[r2SCANh] In3Al2NP4 (Cm), neutral interstitial H atom, 30-atom simulation cell: calculated maximum gap around the Fermi energy = 0.519 eV, calculated energy of the lowest unoccupied state relative to the highest occupied state = 0.512 eV, total spin moment m_s of the cell = 0.999 μB, largest atomic spin magnetic moment = 0.216 μB
[MS0] Zn2Si2As3Sb (C2), Bi dopant on a Sb site, 1/4 substitution: calculated maximum gap around the Fermi energy = 1.049 eV, calculated energy of the lowest unoccupied state relative to the highest occupied state = 1.049 eV
[r2SCAN] H2MnAsO5 (C2/c), neutral Mn vacancy, 36-atom simulation cell (remark: not the ground state; doubtful): calculated maximum gap around the Fermi energy = 0.647 eV
[r2SCAN+D3(BJ)] HfZr2PtSe8 (P2/m), As dopant on a Se site (next to 2 Pt and 1 Zr), 1/16 substitution: calculated maximum gap around the Fermi energy = 0.301 eV, calculated energy of the lowest unoccupied state relative to the highest occupied state = 0.000 eV
[B1WC] Bi2Sb2Se3Te3 (C2/m), neutral Se self-interstitial, 30-atom simulation cell: calculated maximum gap around the Fermi energy = 0.818 eV, calculated energy of the lowest unoccupied state relative to the highest occupied state = 0.818 eV
[PBE0-1/3] Cu2ZnSnS4 (I-4): calculated maximum gap around the Fermi energy = 2.614 eV, calculated energy of the lowest unoccupied state relative to the highest occupied state = 2.614 eV
[DD-RSH-CAM] SrAlVO5 (C2/c): calculated maximum gap around the Fermi energy = 5.918 eV, calculated energy of the lowest unoccupied state relative to the highest occupied state = 5.918 eV
[LDA] K2BaBiH (P2/m), La dopant on a Ba site, 1/6 substitution: calculated maximum gap around the Fermi energy = 0.268 eV, calculated energy of the lowest unoccupied state relative to the highest occupied state = 0.000 eV